Formula; Case; Functional; Remark; Result
am-InGaZnO4; "O atom (neighbours Zn at 1.94 Å (which has 4 O), Zn at 1.95 Å (4 O), Zn at 2.06 Å (5 O), In at 2.51 Å (6 O); 3.32 Å from the defect) at an O vacancy (charge 0; the missing O was bonded to 2 In and 2 Zn; nearest metals In at 1.7 Å, Zn at 1.8 Å, In at 2.4 Å, Ga at 3.0 Å and Zn at 3.5 Å)"; HSE06 on r2SCAN geometries; "such values missed their lab check; a learned potential made the glass; includes a lasting rearrangement of the glass"; "quadrupole coupling C_Q of ¹⁷O 4.18 MHz; field-gradient asymmetry η 0.17"
amorphous mixed oxide of indium, gallium and zinc in the atomic proportions 2:1:1; O atom (bonded to 1 In and 2 Ga at 1.85 to 2.24 Å), defect-free, melt-quenched sample 2; HSE06 on r2SCAN geometries; "such values missed their lab check; a learned potential made the glass"; quadrupole coupling C_Q of ¹⁷O 4.82 MHz
amorphous mixed oxide of indium, gallium and zinc in the atomic proportions 4:2:3; "O atom (bonded to 2 In, 1 Ga and 1 Zn; 3.73 Å from the defect) at interstitial H (charge -1; as H on metal; nearest metals In at 1.8 Å, In at 2.0 Å, Ga at 2.1 Å, In at 2.6 Å and In at 3.5 Å)"; HSE06 on r2SCAN geometries; "such values missed their lab check; a learned potential made the glass; usually not the lowest form at this charge"; quadrupole coupling C_Q of ¹⁷O 2.75 MHz
amorphous In-Ga-Zn oxide (In:Ga:Zn = 1:1:2); "O atom (bonded to 2 In and 2 Zn; 3.26 Å from the defect) at interstitial H (charge -1; as H on metal; nearest metals Ga at 1.6 Å, Zn at 1.9 Å, Zn at 2.3 Å, In at 3.0 Å and Zn at 3.2 Å)"; HSE06 on r2SCAN geometries; "such values missed their lab check; a learned potential made the glass; usually not the lowest form at this charge; includes a lasting rearrangement of the glass"; quadrupole coupling C_Q of ¹⁷O 2.58 MHz